Relaxed structures from a DFT study of Ag on Ga's site in GaP (F-43m)

They can include metastable forms and reference structures, such as a clean host or a free molecule. Learned potentials proposed many of the starting structures, and made any amorphous part.

A periodic cell (AgGa107P108, net moment 2 μB), relaxed in HSE06:
216
Lattice="0 0 16.3558 0 16.3559 0 -16.3559 0 0" pbc="T T T"
Ga -8.176 2.726 -0.001
Ga -13.629 8.176 0.001
Ga -2.726 8.176 -0.001
Ga -16.352 10.903 0.004
Ga -10.891 10.891 0.006
Ga -13.601 13.601 0.014
Ga -8.176 13.629 0.001
Ga -10.903 16.352 0.004
P -4.08 1.37 1.35
P -1.369 4.08 1.349
P -14.927 1.367 1.428
P -9.539 1.362 1.363
P -12.268 4.087 1.364
P -6.814 4.09 1.361
P -14.995 6.813 1.361
P -9.54 6.813 1.364
P -4.09 6.814 1.361
P -12.263 9.534 1.365
P -6.813 9.54 1.364
P -1.362 9.539 1.363
P -14.983 12.254 1.372
P -9.534 12.263 1.365
P -4.087 12.268 1.364
P -1.368 14.928 1.428
P -12.254 14.983 1.372
P -6.813 14.995 1.361
Ga -8.176 -0.001 2.726
Ga -2.72 0.009 2.717
Ga -10.903 2.722 2.726
Ga -5.446 2.723 2.719
Ga -0.009 2.719 2.716
Ga -8.176 5.449 2.725
Ga -2.723 5.446 2.718
Ga -13.633 5.45 2.723
Ga -10.902 8.173 2.728
Ga -5.449 8.177 2.725
Ga 0.001 8.176 2.726
Ga -13.623 10.894 2.733
Ga -8.173 10.902 2.728
Ga -2.722 10.904 2.726
Ga -10.894 13.623 2.733
Ga -5.45 13.633 2.723
Ga -16.342 13.602 2.754
Ga -13.601 16.342 2.754
P -12.246 1.362 4.109
P -6.812 1.364 4.086
P -1.361 1.361 4.091
P -14.992 4.086 4.087
P -9.541 4.089 4.088
P -4.088 4.088 4.085
P -12.267 6.811 4.089
P -6.815 6.815 4.087
P -1.364 6.812 4.086
P -14.99 9.535 4.093
P -9.539 9.539 4.09
P -4.088 9.541 4.088
P -1.362 12.247 4.109
P -12.262 12.263 4.093
P -6.811 12.267 4.089
P -14.983 14.984 4.102
P -9.534 14.991 4.093
P -4.087 14.992 4.088
Ga -8.177 2.726 5.449
Ga -5.452 5.452 5.447
Ga -2.725 8.177 5.449
Ga -5.451 0.004 5.452
Ga -13.63 2.722 5.452
Ga -2.727 2.727 5.451
Ga -10.904 5.449 5.452
Ga -0.004 5.451 5.451
Ga -13.628 8.173 5.454
Ga -8.177 8.177 5.451
Ga -16.35 10.892 5.464
Ga -10.901 10.901 5.455
Ga -5.449 10.904 5.452
Ga -13.623 13.623 5.462
Ga -8.173 13.628 5.454
Ga -2.722 13.63 5.452
Ga -16.352 16.352 5.453
Ga -10.892 16.35 5.464
P -14.993 1.362 6.817
P -9.538 1.365 6.818
P -4.089 1.364 6.815
P -12.268 4.089 6.815
P -6.817 4.092 6.81
P -1.364 4.089 6.815
P -14.992 6.813 6.815
P -9.542 6.815 6.814
P -4.091 6.817 6.81
P -12.266 9.539 6.817
P -6.815 9.542 6.814
P -1.365 9.538 6.818
P -14.991 12.263 6.821
P -9.539 12.266 6.817
P -4.088 12.268 6.815
P -12.263 14.991 6.821
P -6.813 14.992 6.816
P -1.362 14.993 6.817
Ga -13.63 -0.001 8.18
Ga -8.18 0.002 8.176
Ga -2.725 0.001 8.18
Ga -10.907 2.726 8.179
Ga -5.456 2.729 8.173
Ga -0.001 2.726 8.18
Ga -13.631 5.449 8.179
Ga -8.18 5.453 8.176
Ga -2.729 5.456 8.173
Ga -10.904 8.177 8.179
Ga -5.453 8.18 8.176
Ga -0.002 8.18 8.176
Ga -13.628 10.902 8.182
Ga -8.177 10.905 8.179
Ga -2.725 10.907 8.179
Ga -10.902 13.628 8.182
Ga -5.449 13.631 8.18
Ga 0.001 13.63 8.18
P -12.27 1.364 9.544
P -6.825 1.368 9.53
P -1.365 1.365 9.543
P -14.995 4.09 9.542
P -9.546 4.091 9.539
P -4.095 4.096 9.531
P -12.269 6.815 9.541
P -6.818 6.818 9.537
P -1.367 6.826 9.53
P -14.992 9.54 9.543
P -9.542 9.542 9.541
P -4.091 9.546 9.539
P -12.267 12.267 9.545
P -6.815 12.269 9.541
P -1.364 12.27 9.544
P -14.995 14.995 9.543
P -9.54 14.992 9.543
P -4.09 14.995 9.542
Ga -10.904 0.004 10.905
Ga -5.467 0.005 10.888
Ga -0.002 0.002 10.909
Ga -13.638 2.723 10.91
Ga -8.183 2.729 10.9
Ga -2.735 2.735 10.897
Ga -10.909 5.452 10.904
Ga -5.456 5.456 10.9
Ga -0.005 5.467 10.888
Ga -13.631 8.176 10.907
Ga -8.18 8.18 10.903
Ga -2.729 8.183 10.9
Ga -10.904 10.904 10.906
Ga -5.451 10.909 10.904
Ga -0.004 10.904 10.905
Ga -13.632 13.633 10.906
Ga -8.176 13.631 10.907
Ga -2.723 13.638 10.91
P -4.12 1.374 12.236
P -1.374 4.12 12.236
P -15.006 1.369 12.277
P -9.541 1.364 12.267
P -12.27 4.088 12.268
P -6.824 4.096 12.26
P -14.995 6.814 12.266
P -9.546 6.817 12.264
P -4.095 6.825 12.26
P -12.268 9.541 12.267
P -6.817 9.546 12.264
P -1.364 9.541 12.267
P -14.992 12.268 12.269
P -9.541 12.268 12.267
P -4.088 12.271 12.268
P -12.268 14.992 12.269
P -6.814 14.995 12.266
P -1.369 15.007 12.277
Ga -13.639 0.009 13.637
Ga -8.176 0.001 13.63
Ga -2.746 0.046 13.61
Ga -10.905 2.727 13.629
Ga -5.459 2.735 13.621
Ga -0.046 2.746 13.611
Ga -13.638 5.446 13.633
Ga -8.183 5.456 13.627
Ga -2.735 5.459 13.621
Ga -10.907 8.177 13.63
Ga -5.456 8.183 13.627
Ga -0.001 8.176 13.63
Ga -13.63 10.903 13.634
Ga -8.177 10.907 13.63
Ga -2.726 10.905 13.629
Ga -10.903 13.63 13.634
Ga -5.446 13.638 13.633
Ga -0.008 13.64 13.637
P -1.427 1.426 14.931
P -12.264 1.361 14.995
P -6.813 1.365 14.991
P -15.007 4.08 14.987
P -9.541 4.089 14.992
P -4.12 4.121 14.982
P -12.27 6.812 14.992
P -6.826 6.826 14.988
P -1.365 6.813 14.991
P -14.993 9.539 14.994
P -9.538 9.538 14.99
P -4.089 9.541 14.992
P -12.246 12.246 14.994
P -6.812 12.27 14.992
P -1.361 12.265 14.995
P -14.927 14.928 14.989
P -9.539 14.993 14.994
P -4.08 15.007 14.987
Ag -0.032 0.033 16.323
Ga -13.639 2.72 16.346
Ga -2.747 2.747 16.31
Ga -2.72 13.639 16.347
Ga -5.447 0.002 16.354
Ga -0.002 5.447 16.354
Ga -10.904 5.451 16.352
Ga -5.468 5.468 16.351
Ga -8.18 8.18 16.354
Ga -5.451 10.904 16.352

A periodic cell (AgGa107P108, charge -1, net moment 1 μB), relaxed in HSE06:
216
Lattice="0 0 16.3558 0 16.3559 0 -16.3559 0 0" pbc="T T T"
Ga -13.664 2.706 0.04
Ga -8.18 2.723 0
Ga -0.004 5.442 0.002
Ga -10.905 5.452 0.005
Ga -13.631 8.176 0.001
Ga -8.177 8.181 -0.001
Ga -16.354 10.908 -0.002
Ga -8.18 13.633 -0.002
Ga -10.922 16.353 0.004
P -9.547 1.362 1.362
P -4.077 1.374 1.35
P -12.266 4.094 1.366
P -6.816 4.09 1.362
P -1.365 4.082 1.363
P -14.993 6.814 1.363
P -9.537 6.817 1.364
P -4.092 6.816 1.363
P -12.262 9.537 1.363
P -6.814 9.545 1.362
P -1.362 9.54 1.361
P -14.982 12.26 1.361
P -9.542 12.269 1.363
P -4.082 12.272 1.354
P -1.369 14.943 1.407
P -12.286 14.993 1.363
P -6.813 14.997 1.358
P -14.982 1.395 1.459
Ga -13.624 0.033 2.741
Ga -8.18 0.002 2.722
Ga -2.701 0.017 2.71
Ga -10.907 2.727 2.729
Ga -5.444 2.723 2.717
Ga -16.326 2.756 2.75
Ga -2.72 5.447 2.717
Ga -13.627 5.454 2.731
Ga -8.176 5.451 2.726
Ga -10.9 8.179 2.727
Ga -5.45 8.182 2.723
Ga 0.001 8.177 2.726
Ga -13.628 10.902 2.724
Ga -8.175 10.911 2.723
Ga -2.721 10.909 2.721
Ga -16.338 13.62 2.735
Ga -10.915 13.64 2.717
Ga -5.442 13.638 2.717
P -12.243 1.366 4.116
P -6.814 1.366 4.085
P -1.355 1.377 4.092
P -14.988 4.124 4.123
P -9.539 4.092 4.09
P -4.088 4.09 4.087
P -12.261 6.819 4.092
P -6.814 6.818 4.087
P -1.365 6.817 4.09
P -14.99 9.538 4.091
P -9.536 9.545 4.087
P -4.088 9.547 4.085
P -12.266 12.268 4.088
P -6.808 12.273 4.083
P -1.358 12.258 4.098
P -14.982 14.996 4.094
P -9.542 14.993 4.087
P -4.08 15.002 4.081
Ga -16.354 0.002 5.447
Ga -5.448 0.005 5.447
Ga -5.451 5.453 5.448
Ga -2.726 8.182 5.447
Ga -10.902 10.907 5.449
Ga -5.45 10.909 5.447
Ga -8.175 13.633 5.445
Ga -2.72 13.635 5.446
Ga -10.891 0.003 5.464
Ga -13.626 2.731 5.455
Ga -8.177 2.727 5.45
Ga -2.724 2.727 5.452
Ga -10.903 5.452 5.454
Ga 0 5.47 5.469
Ga -13.627 8.178 5.454
Ga -8.177 8.18 5.45
Ga -16.352 10.899 5.457
Ga -13.629 13.633 5.453
P -14.992 1.365 6.816
P -9.534 1.367 6.822
P -4.091 1.366 6.816
P -12.264 4.092 6.822
P -6.816 4.093 6.812
P -1.365 4.093 6.818
P -14.989 6.824 6.826
P -9.54 6.817 6.815
P -4.09 6.819 6.811
P -12.263 9.543 6.814
P -6.813 9.545 6.812
P -1.365 9.541 6.815
P -14.99 12.266 6.818
P -9.536 12.269 6.811
P -4.088 12.271 6.809
P -12.262 14.993 6.819
P -6.813 14.994 6.81
P -1.362 14.996 6.815
Ga -13.631 0 8.18
Ga -8.177 0.002 8.176
Ga -2.726 0.002 8.179
Ga -10.906 2.725 8.184
Ga -5.457 2.728 8.177
Ga -0.002 2.726 8.18
Ga -13.631 5.449 8.184
Ga -8.18 5.452 8.179
Ga -2.73 5.455 8.176
Ga -10.904 8.177 8.179
Ga -5.452 8.18 8.176
Ga -0.002 8.181 8.175
Ga -13.627 10.903 8.178
Ga -8.177 10.906 8.176
Ga -2.726 10.909 8.174
Ga -10.901 13.629 8.177
Ga -5.45 13.633 8.174
Ga 0.001 13.631 8.179
P -12.27 1.363 9.546
P -6.827 1.367 9.535
P -1.365 1.364 9.543
P -14.994 4.087 9.545
P -9.544 4.09 9.544
P -4.095 4.094 9.535
P -12.266 6.813 9.543
P -6.817 6.817 9.539
P -1.367 6.823 9.532
P -14.989 9.53 9.532
P -9.54 9.541 9.539
P -4.091 9.545 9.537
P -12.262 12.265 9.537
P -6.814 12.269 9.537
P -1.365 12.267 9.539
P -14.994 14.993 9.543
P -9.538 14.992 9.539
P -4.092 14.993 9.539
Ga -5.466 0.005 10.89
Ga -13.644 2.713 10.919
Ga -8.187 2.725 10.908
Ga -2.733 2.731 10.902
Ga -10.911 5.446 10.91
Ga -5.457 5.452 10.903
Ga -0.007 5.462 10.894
Ga -13.631 8.172 10.907
Ga -8.18 8.177 10.904
Ga -2.73 8.18 10.9
Ga -10.903 10.903 10.904
Ga -5.451 10.908 10.903
Ga 0 10.887 10.886
Ga -13.628 13.625 10.902
Ga -8.176 13.631 10.905
Ga -2.72 13.638 10.909
Ga -10.907 16.352 10.906
Ga -0.004 16.353 10.914
P -4.116 1.367 12.238
P -1.37 4.11 12.246
P -14.989 12.233 12.233
P -15.007 1.358 12.285
P -9.55 1.362 12.273
P -12.275 4.083 12.273
P -6.823 4.091 12.265
P -14.994 6.811 12.268
P -9.544 6.813 12.266
P -4.096 6.82 12.262
P -12.264 9.535 12.264
P -6.817 9.544 12.263
P -1.365 9.537 12.262
P -9.539 12.267 12.264
P -4.089 12.269 12.265
P -12.269 14.991 12.265
P -6.816 14.994 12.266
P -1.365 14.992 12.274
Ga -8.18 0 13.633
Ga -2.728 0.045 13.615
Ga -10.928 2.711 13.645
Ga -5.452 2.731 13.625
Ga -0.049 2.725 13.632
Ga -13.644 5.437 13.643
Ga -8.187 5.447 13.631
Ga -2.733 5.454 13.624
Ga -10.906 8.173 13.631
Ga -5.457 8.179 13.627
Ga -0.002 8.176 13.63
Ga -13.626 10.901 13.625
Ga -8.177 10.906 13.629
Ga -2.725 10.903 13.628
Ga -16.329 13.605 13.601
Ga -10.908 13.627 13.629
Ga -5.444 13.638 13.633
Ga -13.667 16.318 13.654
P -12.299 1.352 15.006
P -6.813 1.364 14.992
P -1.426 1.404 14.951
P -15.006 4.072 14.998
P -9.55 4.083 14.994
P -4.116 4.118 14.989
P -12.27 6.81 14.993
P -6.827 6.821 14.989
P -1.365 6.813 14.992
P -14.992 9.54 14.991
P -9.535 9.534 14.989
P -4.092 9.539 14.99
P -12.244 12.24 14.991
P -6.814 12.271 14.99
P -1.356 12.261 14.978
P -14.985 14.894 14.964
P -9.547 14.994 14.994
P -4.077 15.005 14.982
Ag -16.33 0.025 16.332
Ga -2.728 2.742 16.311
Ga -13.624 13.614 16.325
Ga -2.704 13.642 16.338
Ga -5.439 0.003 16.353
Ga -5.466 5.465 16.351
Ga -2.726 8.176 16.354
Ga -10.891 10.892 16.353
Ga -5.45 10.908 16.351

A periodic cell (AgGa107P108, charge -2), relaxed in HSE06:
216
Lattice="0 0 16.3558 0 16.3559 0 -16.3559 0 0" pbc="T T T"
Ga -5.451 0 0.002
Ga -0.001 0.002 0
Ga -13.634 2.726 0
Ga -8.179 2.726 0
Ga -2.724 2.725 0.001
Ga -0.001 5.449 0.001
Ga -10.907 5.451 0.002
Ga -5.45 5.451 -0.001
Ga -13.631 8.175 0.002
Ga -8.179 8.176 0.001
Ga -2.727 8.175 -0.001
Ga -10.906 10.904 0
Ga -5.452 10.903 0.001
Ga -0.002 10.903 0
Ga -8.179 13.631 0
Ga -2.727 13.631 0.002
P -14.994 1.363 1.366
P -9.534 1.359 1.355
P -4.09 1.361 1.365
P -12.268 4.089 1.364
P -6.823 4.091 1.356
P -1.363 4.088 1.367
P -14.993 6.814 1.365
P -9.543 6.815 1.365
P -4.091 6.816 1.361
P -12.267 9.539 1.364
P -6.816 9.54 1.363
P -1.367 9.547 1.356
P -14.991 12.259 1.355
P -9.541 12.266 1.363
P -4.091 12.267 1.365
P -12.266 14.99 1.359
P -6.815 14.991 1.364
P -1.365 14.993 1.364
Ga -8.177 0 2.728
Ga -2.715 0.012 2.74
Ga -10.895 2.721 2.716
Ga -5.462 2.73 2.717
Ga 0 2.725 2.745
Ga -13.643 5.439 2.74
Ga -8.18 5.451 2.729
Ga -2.729 5.453 2.731
Ga -10.909 8.173 2.731
Ga -5.452 8.176 2.727
Ga -0.006 8.187 2.717
Ga -13.631 10.901 2.728
Ga -8.179 10.903 2.728
Ga -2.727 10.905 2.729
Ga -16.352 13.619 2.716
Ga -10.905 13.63 2.726
Ga -5.448 13.634 2.731
Ga -13.628 16.353 2.729
P -12.246 1.363 4.066
P -6.815 1.361 4.089
P -1.361 1.364 4.105
P -14.995 4.086 4.105
P -9.543 4.089 4.09
P -4.111 4.087 4.068
P -12.271 6.811 4.092
P -6.818 6.816 4.088
P -1.362 6.835 4.068
P -14.993 9.539 4.089
P -9.543 9.539 4.088
P -4.091 9.543 4.088
P -12.266 12.263 4.087
P -6.814 12.267 4.088
P -1.365 12.267 4.09
P -14.994 14.97 4.066
P -9.539 14.99 4.087
P -4.087 14.995 4.093
Ga -13.628 13.633 5.449
Ga -10.909 16.353 5.449
Ga -16.311 0.006 5.459
Ga -5.439 0.012 5.465
Ga -13.637 2.68 5.459
Ga -8.178 2.725 5.455
Ga -2.719 2.769 5.46
Ga -10.918 5.439 5.464
Ga -0.044 5.444 5.46
Ga -5.448 5.453 5.451
Ga -13.643 8.164 5.465
Ga -8.18 8.175 5.453
Ga -2.729 8.172 5.451
Ga -10.907 10.901 5.452
Ga -5.45 10.905 5.453
Ga -0.001 10.903 5.455
Ga -8.177 13.631 5.452
Ga -2.714 13.643 5.465
P -14.954 1.323 6.774
P -9.545 1.363 6.815
P -4.073 1.364 6.818
P -12.284 4.086 6.817
P -6.812 4.087 6.816
P -1.404 4.129 6.774
P -14.995 6.798 6.818
P -9.543 6.814 6.814
P -4.111 6.835 6.817
P -12.268 9.539 6.814
P -6.823 9.547 6.812
P -1.363 9.537 6.816
P -14.995 12.27 6.815
P -9.535 12.259 6.812
P -4.09 12.267 6.814
P -12.247 14.971 6.816
P -6.815 14.993 6.814
P -1.362 15.009 6.817
Ga -13.639 0.008 8.132
Ga -2.719 5.444 8.134
Ga -8.179 0.002 8.178
Ga -2.72 0.006 8.224
Ga -10.923 2.726 8.178
Ga -5.434 2.725 8.179
Ag -0.003 2.728 8.174
Ga -13.637 5.445 8.224
Ga -8.178 5.449 8.178
Ga -10.895 8.187 8.182
Ga -5.462 8.187 8.173
Ga 0 8.159 8.179
Ga -13.634 10.904 8.178
Ga -8.179 10.903 8.177
Ga -2.724 10.903 8.178
Ga -10.896 13.62 8.173
Ga -5.463 13.619 8.183
Ga -0.001 13.648 8.178
P -12.285 1.366 9.538
P -6.813 1.363 9.541
P -9.545 4.088 9.54
P -4.073 4.086 9.539
P -12.246 6.837 9.541
P -6.815 6.814 9.542
P -1.361 6.798 9.539
P -14.994 9.538 9.541
P -9.534 9.548 9.544
P -4.09 9.539 9.542
P -12.268 12.268 9.542
P -6.824 12.259 9.544
P -1.364 12.27 9.54
P -14.997 15.01 9.538
P -9.544 14.993 9.542
P -4.113 14.97 9.541
P -1.404 1.324 9.58
P -14.955 4.129 9.579
Ga -10.919 0.013 10.891
Ga -0.047 0.008 10.896
Ga -8.179 2.726 10.901
Ga -2.72 2.679 10.898
Ga -13.639 2.772 10.896
Ga -16.311 5.445 10.898
Ga -5.439 5.439 10.892
Ga -10.909 5.454 10.907
Ga -13.628 8.174 10.907
Ga -8.177 8.175 10.904
Ga -2.715 8.164 10.892
Ga -10.907 10.906 10.903
Ga -5.451 10.901 10.904
Ga -0.001 10.904 10.901
Ga -13.644 13.644 10.891
Ga -8.182 13.632 10.903
Ga -2.73 13.633 10.907
Ga -5.45 16.353 10.907
P -14.997 1.366 12.25
P -9.544 1.362 12.266
P -4.113 1.363 12.289
P -12.247 4.088 12.288
P -6.815 4.089 12.267
P -1.362 4.086 12.25
P -14.994 6.837 12.289
P -9.539 6.817 12.269
P -4.087 6.811 12.264
P -12.266 9.544 12.269
P -6.815 9.539 12.268
P -1.365 9.539 12.267
P -14.993 12.268 12.266
P -9.543 12.268 12.268
P -4.092 12.263 12.269
P -12.272 14.996 12.263
P -6.82 14.99 12.269
P -1.364 14.971 12.288
Ga -13.644 0.013 13.615
Ga -8.182 0 13.628
Ga -10.896 2.731 13.639
Ga -5.463 2.721 13.64
Ga -0.001 2.726 13.612
Ga -2.714 5.439 13.617
Ga -13.628 5.454 13.626
Ga -8.177 5.451 13.628
Ga -16.353 8.187 13.64
Ga -10.905 8.177 13.63
Ga -5.448 8.172 13.626
Ga -13.632 10.906 13.628
Ga -8.179 10.904 13.629
Ga -2.727 10.901 13.628
Ga -10.91 13.635 13.625
Ga -5.453 13.63 13.63
Ga -0.007 13.62 13.639
Ga -2.73 16.353 13.626
P -12.269 1.362 14.991
P -6.824 1.359 15
P -1.364 1.363 14.989
P -14.994 4.088 14.99
P -9.535 4.091 15
P -4.09 4.089 14.992
P -12.266 6.817 14.996
P -6.815 6.815 14.992
P -1.365 6.814 14.992
P -14.991 9.548 15
P -9.541 9.541 14.994
P -4.091 9.539 14.992
P -12.267 12.268 14.992
P -6.817 12.266 14.994
P -1.367 12.259 15
P -14.993 14.993 14.991
P -9.543 14.991 14.992
P -4.092 14.99 14.996
Ga -10.907 0 16.353
Ga -13.632 13.632 16.353
